crystal	symmetry	system	theory	result
tetragonal Ti-Ni-Ga compound TiNi₆Ga	No. 123	strained +5.4% in shear between [100] and [001]	PBEsol	density of electronic states g(E) within roughly 0.2 eV on either side of the Fermi level 0.776 states/eV per atom; total energy per atom referenced to zero strain 14.09 meV atom⁻¹; shear stress 7.545 GPa
PdPt5	C2/m	-1.5% uniaxial strain along [010]	r2SCAN	density of electronic states g(E) within roughly 0.2 eV on either side of the Fermi level 1.702 states/eV per atom; total energy per atom referenced to zero strain 2.245 meV atom⁻¹; uniaxial stress (+ tensile, − compressive) -3.549 GPa